Calculated properties

1. a Ge dangling bond (backed by two Ge and one Si) near the interface of SiO2 on relaxed Si0.25Ge0.75(001), 0.5 Å into the Si0.25Ge0.75 from interface 2, total charge 0, reaction: Ge• + HCl → Ge-Cl + H: HSE06 (remark: one path at one site in one model; the released atom ends up bonded, not free; an end point may not be fully relaxed; the path dips below its start; the reactants have a lower arrangement; not checked against measurements) initial-state energy on the reaction path, measured from the bare neutral dangling bond and isolated HCl 0.87 eV
2. Si dangling bond with back-bonds to two Si and one Ge near the interface between the HfO₂/SiO₂ bilayer and Si₀.₇₅Ge₀.₂₅(001) pseudomorphic to Si, 0.4 Å into the Si0.75Ge0.25 from interface 1, the upper (001) face of Si0.75Ge0.25 against SiO2, total charge 0, reaction: Si• + HCl → Si-Cl + H: r2SCAN+rVV10 (remark: one path at one site in one model; the released atom ends up bonded, not free; an end point may not be fully relaxed; not checked against measurements) initial-state energy on the reaction path, measured from the bare neutral dangling bond and isolated HCl -0.90 eV, TS energy referenced to the separated reactants, neutral dangling bond and gas-phase HCl 0.35 eV